Computed values

| formula | space group | case | theory | remark | result |
|---|---|---|---|---|---|
| antiperovskite Sr3SnO | Pm-3m | +1.6% uniaxial strain along [001] | PBEsol | - | E_strain 1.743 meV atom⁻¹; uniaxial stress σ (positive in tension) 1.302 GPa |
| Ta2Nb4Mo3W3 | Cm | - | TM | doubtful: it includes the strain energy of another functional's geometry | TaNb2Mo3–TaNb2W3 mixing energy (P2/m endmembers as reference) -0.959 meV atom⁻¹ |
| B3AlSb3As | Amm2 | at 1.5 GPa | r²SCAN | - | volume 19 Å3/atom |
| In2Se2BrI | Cm | - | r2SCAN+D3(BJ) | - | volume 33 Å3/atom |